Calculated properties

1. TiSi2(001) (Strukturbericht C54, clean surface), surface Ti atom (bonded to 8 Si, and to F of the adsorbate; 0.1 Å above the adsorbate-free surface's top heavy atom; one of 3 alike) beside reacted ClF3 (split into Cl (on Ti) and 3 × F (on Ti)), 0.64 nm⁻² coverage: r²SCAN ΔSCF on r²SCAN+rVV10 geometries (remark: its lab check passed, but had no case like this; the thin slab distorts; the surface is metastable, as it has a lower form; other products may be lower) ΔEB(Ti 2p3/2) relative to the substrate line 1.20 eV, initial-state contribution to the Ti 2p3/2 core-level shift relative to the substrate peak 1.36 eV, final-state contribution to the Ti 2p3/2 core-level shift relative to the substrate peak -0.16 eV
2. TiN(100) (clean surface), surface Ti atom (bonded to 5 N, and to O of the adsorbate; 0.1 Å below the adsorbate-free surface's top heavy atom) beside intact adsorbed SiMe3(OEt), 0.86 nm⁻² coverage: PBEsol ΔSCF on r²SCAN+rVV10 geometries (remark: its lab check passed, but had no case like this) ΔEB(Ti 2p3/2) relative to the substrate line 0.16 eV